Simulation summary

G0W0+BSE gives La₂NbAsO₈ (I4̄m2) ((100)-plane biaxial strain: +1%) (remark: doubtful) a binding energy of the lowest direct exciton of 1.037 eV, an energy of the lowest bright exciton of 6.212 eV and a refractive index at 589 nm with excitons of 1.892.